{"compound": "zinc-blende SnC (110) surface", "system": "5.3 Å film with H-terminated surfaces", "method": "HSE06@PBE", "calculated E_gap [eV]": 3.06}
{"compound": "ZrP2O7", "space_group": "Pa-3", "system": "N substituting for O (next to 2 P), 1 in 28", "method": "GGA-PBEsol", "net magnetic moment of the simulation cell (spin only) [μB]": 1, "maximum spin magnetic moment on a single atom [μB]": 0.600}
{"compound": "Al3 As1 In3 P3 Sb2", "space_group": "P31m, No. 157", "method": "LAK", "remark": "doubtful: it includes the strain energy of another functional's geometry", "formation energy per atom [eV per atom]": -0.33}
{"compound": "C3 Nb4 Si1", "space_group": "P63/mmc, No. 194", "system": "Sb substitutional on Si, 16.7% Sb substitution", "method": "GGA-PBEsol", "unit-cell edge length a [Å]": 3.156, "length of lattice vector c [Å]": 23.10, "average distance from the dopant site to its 6 nearest neighbors [Å]": 2.813, "relative change in volume per atom [%]": 1.328}
{"compound": "Ag", "system": "film with its surfaces parallel to the (0001) planes, thickness ≈ 10 Å", "method": "GGA-PBEsol", "workfunction [eV]": 4.56}
{"compound": "1T-PtTe2", "system": "neutral Te monovacancy, Pt-rich case, periodic cell with 27 atoms", "method": "PBE+D3(BJ)", "formation energy [eV]": 1.66}
{"compound": "B2 C2 Y1", "space_group": "P4/mbm, No. 127", "system": "La substitutional on Y, 1 out of 8", "method": "r²SCAN", "substitutional energy [eV]": 0.39}
{"compound": "N1 Nb1 Ta1", "space_group": "P3m1, No. 156", "method": "SevenNet-0 (machine-learned potential)", "lowest optical-branch frequency at the BZ center (negative for an imaginary mode) [cm^-1]": 123.5}
{"compound": "ordered CdTe0.25Se0.75", "space_group": "P-43m, No. 215", "method": "bond-order (force field)", "Hill shear modulus [GPa]": 16.28, "Young's modulus (Voigt–Reuss–Hill average) [GPa]": 43.23, "ΔH_mix relative to CdTe (F-43m) and CdSe (F-43m) [meV per atom]": 4.681, "ν_VRH": 0.328, "polycrystalline longitudinal elastic wave velocity vl [km/s]": 3.305, "vt (polycrystal) [km/s]": 1.674}
{"compound": "La1 Mg1 Tl1", "space_group": "P-62m, No. 189", "method": "PBE+D3(BJ)", "DOS near EF (about ±0.4 eV) [states/eV per atom]": 0.505}
{"compound": "Bi1 Na1 S2", "space_group": "R-3m, No. 166", "method": "PBE+D3(BJ)", "remark": "doubtful: it includes the strain energy of another functional's geometry", "formation energy per atom [eV per atom]": -0.89}
{"compound": "Bi1 In1 (100) surface", "space_group": "P4/nmm, No. 129", "system": "film 9.9 angstroms in thickness", "method": "GGA-PBEsol", "DOS near EF (about ±0.2 eV) [states/eV per atom]": 0.415}